With r²SCAN, we obtain for AuZn$_{2}$Sn$_{4}$ (R-3m, rhombohedral) a density of electronic states at ε$_{F}$ of 0.28 per eV per atom.
With r²SCAN+U, we obtain for BaMgCo$_{2}$F$_{8}$ (P-1, triclinic) an energy above the convex hull of 106 meV/atom and a crystallographic density D$_{x}$ of 4.22 g cm⁻³.
With r²SCAN, we obtain for Li$_{2}$NpO$_{4}$ (Pnma, orthorhombic) a closest Li–O contact distance of 1.89 Å and a closest Np–O contact distance of 1.89 Å.
Calculations on Rb4SrBr6 (R-3c) with r²SCAN+rVV10 yield a m$_{e}$* in the ab plane of 0.39 m0 and an electron effective mass m$_{e}$* along the c direction of 0.36 m0.
With r²SCAN, we obtain for LaMg$_{2}$Au$_{2}$Zn$_{2}$ (R-3m, rhombohedral) a ħω_p (intraband, unscreened) of 5.30 eV, a smallest principal value of unscreened ħω_p of 4.23 eV, an energy of the lowest plasmon mode of 11.11 eV, a plasmonic figure of merit −ε′/ε″ at 633 nm of 0.49, a solar absorptance of an opaque sample of 35 % and a T$_{vis}$ of a 10 nm film of 37 %.
Calculations on SrZnBiH (P3m1) with r²SCAN yield a closest Zn–H contact distance of 1.69 Å, a closest Sr–H contact distance of 2.63 Å and a closest Zn–Bi contact distance of 2.73 Å.
Calculations on C8H8Cl2N4Pd (P-1) with r²SCAN+rVV10 yield a conduction-band effective mass at 16° from [1−10] of 1.9 m0, a conduction-band effective mass at 4° from [011] of 2.9 m0 and a conduction-band effective mass at 16° from [11−1] of 5.7 m0.
With r²SCAN, we obtain for MgHf$_{3}$Ru$_{4}$ (P4/mmm, tetragonal) a closest Hf–Ru contact distance of 2.71 Å and a closest Mg–Ru contact distance of 2.78 Å.
With r²SCAN, we obtain for Rb$_{2}$Al$_{2}$O(PO$_{4}$)$_{2}$ (P-1, triclinic) an energy separation ΔE to the next valence band of 0.01 eV.
With r²SCAN, we obtain for Sc$_{6}$MgFe$_{2}$ (Immm, orthorhombic) a d$_{NN}$(Fe–Fe) of 2.20 Å, a closest Sc–Fe contact distance of 2.63 Å and a closest Sc–Mg contact distance of 2.95 Å.
With r²SCAN, we obtain for B20 CoGe a formation energy of -0.02 eV atom⁻¹.
Calculations on MoMn2GeN (P4/mbm) with r²SCAN yield a formation energy of -0.28 eV atom⁻¹.